Computed values

[r2SCAN] tetragonal Ag3Cu7(101) (#123), 11.2 Å slab: theoretical electronic band gap = 0.00 eV
[HSE06] Zr6IrCu5 (Cmmm), (010) surface, 20.4 Å film: theoretical electronic band gap = 0.00 eV
[PBEsol] trigonal MnO6SrTe(11-20) (#149), 7.6 Å slab: theoretical electronic band gap = 0.30 eV
[HSE06] Rh5Co (P-3m1), (10-10) surface, 6.9 Å film: theoretical electronic band gap = 0.00 eV
[HSE06] monoclinic O2S2SnSr2(010) (#12), 5.7 Å slab: theoretical electronic band gap = 2.53 eV
[HISS] CaHfO3 (R-3): theoretical electronic band gap = 7.56 eV
[HSE06] full-Heusler PbPd2Sc(110), 7.0 Å slab: theoretical electronic band gap = 0.00 eV
[HISS] Sr2SiO4 (Fddd), (010) surface, 7.6 Å film: theoretical electronic band gap = 4.32 eV
[N12-SX] InAl3P3As (Cm): theoretical electronic band gap = 2.31 eV
[MVS] rhombohedral strontium uranate(11-20), 7.8 Å slab: theoretical electronic band gap = 2.21 eV
[OFR2] AgCu2AsS4 (Fmm2): theoretical electronic band gap = 0.21 eV
[HSE06] HfCuZn (P-6m2): theoretical electronic band gap = 0.00 eV
[HSE06] Ge6AsNO8F6 (R3): theoretical electronic band gap = 3.53 eV
[LDA] CoCu2Al8 (C2/m), (001) surface, 14.9 Å film: theoretical electronic band gap = 0.00 eV
[HSE06] Ca3GaIn2Mg3, (10-10) slab, film thickness ~14 Å, plane indexed on the ordered lattice: theoretical electronic band gap = 0.00 eV
[PBEsol] MnSO4 (Cmcm): theoretical electronic band gap = 1.28 eV
[HISS] monoclinic Gd2OS2 (#14): theoretical electronic band gap = 3.63 eV
[HSE06] tetragonal AgLa2Sn2(100) (#127), 7.6 Å slab: theoretical electronic band gap = 0.00 eV
[r2SCAN+SOC] AgCu5 (Cmmm), (010) surface, 21.9 Å film: theoretical electronic band gap = 0.00 eV
[HSE06] monoclinic strontium selenite(100) (#11), 16.9 Å slab: theoretical electronic band gap = 5.21 eV
[HSE06] hexagonal CdS2Sn(10-10) (#186), 14.1 Å slab (remark: doubtful: the cells may differ in a second way, such as a distortion that only some of them made, so their differences needn't come from the stated change): theoretical electronic band gap = 1.75 eV
[r2SCAN] tetragonal IrNi2PdSi2 (#99): theoretical electronic band gap = 0.00 eV
[mTASK] tetragonal AuCa4Zn(101) (#123), 10.5 Å slab: theoretical electronic band gap = 0.00 eV
[r2SCAN] monoclinic Ca8CuNi3 (#6): theoretical electronic band gap = 0.00 eV